When Cd4S3O (space group Pm-3m) is calculated with RPBE (remark: doubtful: the cell and its end members may not have kept one structure), the CdO–CdS mixing energy (Fm3̄m endmembers as reference) is 105.1 meV/atom.